DFT results

amorphous In-Ga-Zn oxide (In:Ga:Zn = 2:1:2), In atom (neighbours O at 2.10, 2.11, 2.11, 2.14 and 2.28 Å; nearest metal Zn at 3.11 Å; 4.27 Å from the defect) at interstitial H (charge 0; as H on metal; nearest metals Zn at 1.7 Å, In at 2.0 Å, Zn at 3.1 Å, In at 3.2 Å and Ga at 3.3 Å)
functional: LAK on r2SCAN geometries
remark: a learned potential made the glass; the structure isn't a minimum in HSE06; the isotropic part lacks core polarization; this form is never the stable one in HSE06
a_iso(¹¹⁵In): -101 MHz
¹¹⁵In A-tensor principal value (smallest by absolute value): -99.0 MHz
second-strongest principal hyperfine coupling to the indium-115 nucleus: -102 MHz
¹¹⁵In hyperfine coupling tensor principal component (largest in magnitude): -102 MHz

melt-quenched amorphous InGaZnO₄ (quench rate 270 K/ps), In atom (neighbours O at 2.09, 2.12, 2.20, 2.20, 2.27 and 2.29 Å; nearest metal Ga at 3.05 Å; 3.47 Å from the defect) at an O vacancy holding one H (charge 0; as H on metal; the missing O was bonded to 1 In, 1 Ga and 2 Zn; nearest metals Ga at 1.9 Å, Zn at 2.4 Å, Zn at 2.5 Å, In at 2.9 Å and Ga at 3.4 Å)
functional: LAK on r2SCAN geometries
remark: not checked against measurements; a learned potential made the glass; the isotropic part lacks core polarization; this form is never the stable one in HSE06
a_iso(¹¹⁵In): 68.2 MHz
¹¹⁵In A-tensor principal value (smallest by absolute value): 63.6 MHz
second-strongest principal hyperfine coupling to the indium-115 nucleus: 63.8 MHz
¹¹⁵In hyperfine coupling tensor principal component (largest in magnitude): 77.1 MHz